DFT results

clean (10-10) surface of InN, reaction NH2N(CH3)2(g) → NH2* + N(CH3)2* (dissociative adsorption; NH2 goes to the In atom and N(CH3)2 to the N atom) at two bonded surface atoms (bare In and bare N), 1.61 nm² cell by r²SCAN+rVV10 (remark: a carrier lies partly on the slab's underside) → d(N–In) at the TS (bond formed) 2.33 Å, R(N-N) in the transition-state geometry, new bond 1.38 Å, R(N-N) in the transition-state geometry, bond broken 1.69 Å, lower bound on the size of the imaginary frequency along the reaction coordinate at the TS 522 cm^-1